DFT results

PBEsol gives NaLiWO4 in R3 (remark: doubtful: the cell isn't fully relaxed) a bulk modulus of 34 GPa.
PBEsol gives Tl8S2TeSe in P-1 a bulk modulus of 21 GPa.
EAM (force field) gives FePtAu4 in C2/m a bulk modulus of 179 GPa.
PBEsol predicts that MnFe5Ni6 in P4/mmm has a bulk modulus of 205 GPa.
SevenNet-0 (machine-learned potential) predicts that Zr4TaC4 in I4/m has a bulk modulus of 202 GPa.
SevenNet-0 (machine-learned potential) gives MnAlSi in I4mm a bulk modulus of 160 GPa.
PET-OMAD-S (machine-learned potential) gives Ru4RhAl5 in P4/mmm a bulk modulus of 201 GPa.
MACE-MPA-0 (machine-learned potential) gives BaGeOsO6 in P312 a bulk modulus of 85 GPa.